DFT results

NbS2 (space group R-3m), +2.4% biaxial strain in the (0001) plane, other dimensions held by HSE12s → N(E) within ~0.2 eV of E_F 0.598 states/eV per atom, mean carrier speed at the Fermi energy 4.797 10⁵ m/s
CuGaSnSe4 (space group I-4), +2% biaxial strain in the (001) plane by hybrid DFT (HSE06) → strain along the (001) plane normal -1.875 %
AuCoO2 (space group P63/mmc), -1.5% uniaxial strain along [0001] by r2SCAN+rVV10 → energy relative to the unstrained structure 3.005 meV/atom, tension-positive uniaxial stress -5.987 GPa
Hf2N2O (space group C2/m, #12), -1% isotropic strain within the (001) plane by DFT (r2SCAN) → longest Hf bond length in the first coordination shell 2.388 Å, strain along the (001) plane normal 0.714 %
PdIn2Br4Cl2 (space group I4/mmm), -0.5% uniaxial strain along [001] by hybrid DFT (HSE06) → calculated energy band gap 0.9 eV
Hf6PdGa2 (space group P-62m, #189) by AM05 → N(E) within ~0.2 eV of E_F 0.903 states/eV per atom
ZnHgSSe (space group P3m1, #156), -3% isotropic strain within the (10-10) plane by Stillinger-Weber (force field) → min. optical phonon freq. at Γ (imag. as negative) 67.44 cm^-1
Sc4Au3Cu (space group P4/mmm, #123) by DFT (r2SCAN) → unit-cell parameter a 3.350 Å, unit cell dimension c 13.43 Å, density ρ 9.192 g/cc, mean nearest-neighbour distance 2.893 Å, shortest Cu nearest-neighbour distance 2.846 Å, longest Cu bond length in the first coordination shell 2.846 Å
Y3P2Bi (space group P-3m1, #164), at p = 2 GPa by MVS → N(E) within ~0.4 eV of E_F 0.195 states/eV per atom
Cs3TaSe4 (space group I-42m, #121) by hybrid DFT (HSE06) → formation energy per atom -1.2 eV atom⁻¹
W4Se5Te3 (space group P3m1), +2% biaxial strain in the (0001) plane, other dimensions held by r2SCAN+D3(BJ) → mean nearest-neighbour distance 2.598 Å, shortest W nearest-neighbour distance 2.554 Å, longest W bond length in the first coordination shell 2.717 Å
2H-copper(I) aluminate, +1.5% (10-10) biaxial strain, out-of-plane dimension fixed by DFT-PBEsol → CBM effective mass 0.63 m0